First-principles data

formula & case & theory & remark & energy of the dissociated state (two OH groups) relative to the molecular state [eV] \\
\hline
incorporated water (one molecule, as H2O or two hydroxyls) in low-density InGaZnO4 glass (ρ = 5.24 g·cm⁻³) & mean over near-void sites & HSE06 (relaxed in HSE06) & a learned potential made the glass; not checked against measurements, and a related check on crystals missed & -0.27 \\